linear response in PBEsol predicts that Na2PdH3 (space group Immm) has an electron-phonon coupling strength of 0.44. linear response in PBEsol gives HfTiSi (space group I4/mmm) an electron-phonon coupling strength of 0.50. linear response in PBEsol gives rubidium barium oxide (RbBa2O) (space group Cmme) an electron-phonon coupling strength of 0.15. linear response in PBEsol gives ordered Sr0.5Ca0.5PdH2 (space group P4/mmm) an electron-phonon coupling strength of 0.35.